Computed values

r2SCAN meta-GGA predicts that a Zn atom (bonded to 4 O; 2.99 Å from the defect) at an O vacancy holding one H (charge +1; as H on metal; the missing O was bonded to 2 In, 1 Ga and 1 Zn; nearest metals Ga at 1.7 Å, In at 2.4 Å, Zn at 2.6 Å, In at 2.8 Å and Zn at 3.2 Å) in amorphous InGaZnO₄ (a-InGaZnO₄) (remark: such values missed their lab check; a learned potential made the glass) has a QCC C_Q for Zn-67 of 17.6 MHz and a η (EFG) of 0.63.